Calculated properties

[a search for surface states (r2SCAN)] ordered BeSe₀.₅S₀.₅ (R3m) (remark: may differ on a face or cut of like energy): computed portion of the bandgap spanned by surface states = 0.23 eV, computed energy by which filled surface states extend into the bandgap = 0.00 eV, computed energy depth to which empty surface states extend into the bandgap = 0.23 eV